Computed values

crystal & space group & system & theory & remark & result \\
\hline
compressively strained SiO₂/Si(001) (1.5% biaxial) & - & Si atom (bonded to 4 O at 1.60 to 1.62 Å; bonded to the added O; 0.3 Å into the Si from the interface) at interstitial O (charge 0; 0.1 Å into the Si from the interface) in a stack & r2SCAN ΔSCF on HSE06 geometries & atoms' shifts narrowly missed their lab check; one small model of the interface; the frozen core made Si's shifts 12% too large in test molecules & Si 2p core-level binding-energy shift ΔE_B from the average peak position inside the pristine silicon 3.27 eV \\
SiO₂-on-Si₃N₄ structure & - & Si atom (bonded to 1 O at 1.65 Å and 3 N at 1.72 to 1.76 Å; 3.0 Å from the defect's centre; 1.8 Å into the amorphous Si3N4 from the interface) at an N dangling bond (backed by two Si) with Se in place of the N (charge 0; 4.2 Å into the amorphous Si3N4 from the interface) in a stack & r2SCAN ΔSCF on HSE06 geometries & atoms' shifts narrowly missed their lab check; one small model of the interface; the frozen core made Si's shifts 12% too large in test molecules & Si 2p XPS peak shift toward higher binding energy from the average position inside the amorphous Si₃N₄ before the defect is introduced 0.38 eV \\
monoclinic HfO2(001) on amorphous SiO2 & - & Si atom (bonded to 3 O at 1.61 to 1.65 Å and 1 Si at 2.37 Å; 1.4 Å from the defect's centre; 4.2 Å into the amorphous SiO2 from the interface) at an O vacancy (charge 0; 4.6 Å into the amorphous SiO2 from the interface) in a stack & r2SCAN ΔSCF on HSE06 geometries & atoms' shifts narrowly missed their lab check; one small model of the interface; the frozen core made Si's shifts 12% too large in test molecules & Si 2p core-level shift relative to the same atom in the defect-free structure -0.75 eV \\
SiO₂/4H-SiC(11̄00) stack & - & Si atom (bonded to 3 O at 1.66 to 1.71 Å and 1 Si at 2.48 Å; 1.3 Å from the defect's centre; 5.4 Å into the amorphous SiO2 from the interface) at an O vacancy (charge 0; 5.4 Å into the amorphous SiO2 from the interface) in a stack & PBEsol ΔSCF on HSE06 geometries & atoms' shifts narrowly missed their lab check; one small model of the interface; the frozen core made Si's shifts 12% too large in test molecules & Si 2p core-level shift relative to the same atom in the defect-free structure -0.70 eV; initial-state part of the defect-induced Si 2p BE shift (same atom, with vs. without the defect) -0.19 eV; screening part of the defect-induced Si 2p core-level shift (same atom, with vs. without the defect) -0.51 eV \\
4H-SiC & P63mc & interstitial Pt, 4H polytype, charge -2, atom: Si with 2 C at 1.83 to 1.87 Å, 1 Pt at 2.15 Å and 3 Si at 2.42 to 2.59 Å, 2.1 Å from the defect & r2SCAN ΔSCF & such values missed their lab check; the frozen core may make Si's shifts 10 to 20% too large & Si 2p core-level shift relative to the same site in the perfect crystal -2.34 eV; Si 2p BE shift referenced to the mean over Si sites in the pristine host -2.36 eV; Si 2p BE shift due to initial-state effects, relative to the same lattice site in the pristine bulk -1.84 eV; ΔE_B(Si 2p) due to final-state effects (vs. the same site in the pristine host) -0.50 eV \\
monoclinic HfO2 & P21/c & La on Hf's site next to Si on Hf's site, charge -1, atom: Si with 4 O at 1.63 to 1.70 Å, part of the defect & r2SCAN ΔSCF & such values missed their lab check; the frozen core may make Si's shifts 10 to 20% too large & Si 2p BE shift referenced to the silicon-on-hafnium defect with charge 0 -0.34 eV; initial-state contribution to the Si 2p core-level shift relative to substitutional Si on the Hf site in charge state 0 -0.39 eV; Si 2p XPS shift due to final-state effects (referenced to silicon substituting for hafnium in the 0 charge state) 0.05 eV \\
cubic boron arsenide & F4̄3m & Si–Si complex (SiAs–SiB), charge 0, atom: Si with 3 B at 2.01 Å and 1 Si at 2.24 Å, part of the defect & PBEsol ΔSCF on r2SCAN geometries & such values missed their lab check; one k-point can split like atoms by about 0.3 eV; the frozen core may make Si's shifts 10 to 20% too large & Si 2p BE shift referenced to the silicon-on-boron defect with charge +1 -1.88 eV \\
pseudomorphic Si₀.₅Ge₀.₅ layer on the Si(001) substrate & - & Si atom (bonded to 1 H at 1.61 Å, 1 Si at 2.31 Å and 3 Ge at 2.36 to 2.62 Å; bonded to the added H; 8.0 Å into the Si0.5Ge0.5 from the other interface) at interstitial H (charge -1; 7.9 Å into the Si0.5Ge0.5 from the interface) in a stack & r2SCAN ΔSCF on HSE06 geometries & atoms' shifts narrowly missed their lab check; one small model of the interface; the frozen core made Si's shifts 12% too large in test molecules & E_B(Si 2p) − ⟨E_B⟩(Si 2p inside defect-free Si₀.₅Ge₀.₅) -0.43 eV \\
Hf₀.₅Zr₀.₅O₂/SiO₂/Si(001) & - & Si atom (bonded to 4 O at 1.61 to 1.64 Å; 4.3 Å from the defect's centre; 2.5 Å into the amorphous SiO2 from the Si/SiO2 interface at the channel's lower face) at interstitial H (charge -1; 1.8 Å into the amorphous SiO2 from the SiO2/Hf0.5Zr0.5O2 interface nearest the channel's lower face) in a stack & PBEsol ΔSCF on HSE06 geometries & atoms' shifts narrowly missed their lab check; one small model of the interface; the frozen core made Si's shifts 12% too large in test molecules & Si 2p core-level shift relative to the same atom in the defect-free structure -0.37 eV; initial-state part of the defect-induced Si 2p BE shift (same atom, with vs. without the defect) -0.41 eV; screening part of the defect-induced Si 2p core-level shift (same atom, with vs. without the defect) 0.04 eV \\
HfO₂/SiO₂/Si(001) & - & Si atom (bonded to 1 O at 1.61 Å and 3 Si at 2.32 to 2.33 Å; bonded to the added O; 5.6 Å into the Si from the Si/SiO2 interface at the channel's upper face) at interstitial O (charge 0; 6.5 Å into the Si from the Si/SiO2 interface at the channel's upper face) in a stack & r2SCAN ΔSCF on HSE06 geometries & atoms' shifts narrowly missed their lab check; one small model of the interface; the frozen core made Si's shifts 12% too large in test molecules & Si 2p core-level shift relative to the same atom in the defect-free structure 0.57 eV \\
SiO₂ on (001)-oriented Si₀.₇₅Ge₀.₂₅ strained to match the silicon lattice & - & Si atom (bonded to 4 Si at 2.34 to 2.63 Å; 2.1 Å from the defect's centre; 3.5 Å into the Si0.75Ge0.25 from the interface) at a Ge vacancy (charge 0; 2.1 Å into the Si0.75Ge0.25 from the interface) in a stack & PBEsol ΔSCF on HSE06 geometries & atoms' shifts narrowly missed their lab check; one small model of the interface; the alloy is an ordered stand-in; the frozen core made Si's shifts 12% too large in test molecules & Si 2p core-level shift relative to the same atom in the defect-free structure -0.40 eV; initial-state part of the defect-induced Si 2p BE shift (same atom, with vs. without the defect) -0.33 eV; screening part of the defect-induced Si 2p core-level shift (same atom, with vs. without the defect) -0.07 eV \\
Si₃N₄ on polar Al₀.₂₅Ga₀.₇₅N surfaces & - & Si atom (bonded to 4 N at 1.71 to 1.87 Å; 1.9 Å from the defect's centre; 1.2 Å into the amorphous Si3N4 from the interface at the N face (000-1) of Al0.25Ga0.75N) at an N dangling bond (backed by two Ga and one Al) (charge -1; 0.7 Å into the Al0.25Ga0.75N from the interface at the N face (000-1) of Al0.25Ga0.75N) in a stack & PBEsol ΔSCF on HSE06 geometries & atoms' shifts narrowly missed their lab check; one small model of the interface; the defect has rebonded away from its first site; the frozen core made Si's shifts 12% too large in test molecules & Si 2p XPS peak shift toward higher binding energy from the average position inside the amorphous Si₃N₄ before the defect is introduced -0.53 eV; initial-state component of the Si 2p binding-energy shift, referenced to the average peak position inside the pristine a-Si₃N₄ -0.45 eV; Si 2p final-state shift, referenced to the mean peak position in the interior of the pristine amorphous Si₃N₄ -0.08 eV \\
monoclinic zirconia & - & Si–Ta complex (SiZr–TaZr), charge -1, atom: Si with 3 O at 1.74 to 1.79 Å, part of the defect & PBEsol ΔSCF on r2SCAN geometries & such values missed their lab check; the frozen core may make Si's shifts 10 to 20% too large & Si 2p BE shift referenced to the silicon-on-zirconium defect with charge 0 -2.72 eV \\
SiO₂-on-GaN heterostructure with (11̄00) substrate orientation & - & Si atom (bonded to 3 O at 1.62 to 1.66 Å and 1 Si at 2.44 Å; 1.4 Å from the defect's centre; 5.7 Å into the amorphous SiO2 from the interface) at an O vacancy (charge 0; 5.5 Å into the amorphous SiO2 from the interface) in a stack & HSE06 ΔSCF & atoms' shifts narrowly missed their lab check; one small model of the interface; the frozen core made Si's shifts 12% too large in test molecules & Si 2p core-level shift relative to the same atom in the defect-free structure -0.52 eV \\
amorphous HfO₂/amorphous SiO₂ stack sandwiched between TiN(001) electrodes with 1.7 additional oxygen atoms/nm² & - & Si atom (bonded to 3 O at 1.66 to 1.69 Å and 1 Ti at 2.87 Å; 1.1 Å from the defect's centre; 3.0 Å into the amorphous SiO2 from the electrode's outer plane) at an O vacancy (2.0 Å into the amorphous SiO2 from the electrode's outer plane) in a stack & LAK ΔSCF on r2SCAN geometries & atoms' shifts narrowly missed their lab check; one small model of the interface; the stack has a lower, rebuilt form; the shift's zero is unsure by a few tenths of an eV; the frozen core made Si's shifts 12% too large in test molecules & shift in the silicon 2p core-electron binding energy from its mean between 3 and 5.5 Å from the metal in defect-free amorphous SiO₂ -2.29 eV \\
orthorhombic-phase (100) Hf₀.₅Zr₀.₅O₂ on top of a-SiO₂ & - & Si atom (bonded to 1 H at 1.42 Å and 3 O at 1.61 to 1.66 Å; bonded to the added H; 1.1 Å into the amorphous SiO2 from the interface) at an O vacancy with added 2 H (charge 0; 0.3 Å into the amorphous SiO2 from the interface) in a stack & r2SCAN ΔSCF on HSE06 geometries & atoms' shifts narrowly missed their lab check; one small model of the interface; the alloy is an ordered stand-in; atoms move off their sites; the frozen core made Si's shifts 12% too large in test molecules & Si 2p core-level shift relative to the same atom in the defect-free structure -0.45 eV \\